## slab model of the orthorhombic Pca21 Hf0.5Zr0.5O2 (001) surface (free-standing, 6 cation layers), polar axis c, Hf and Zr in alternate planes, 1×2 cell, with 2 × (OH⁻ added on the positive face and H⁺ added on the negative face), doped with 1 Ba for Hf and 1 O vacancy per 53 Å² cell, dopants in the outermost cation layer at the polarization's positive face
LDA on r²SCAN+rVV10 geometries results
remark: not checked against measurements; includes a lasting rearrangement of the host
incorporation energy per Ba dopant from rocksalt BaO, with monoclinic HfO2 as by-product: -1.889 eV per Ba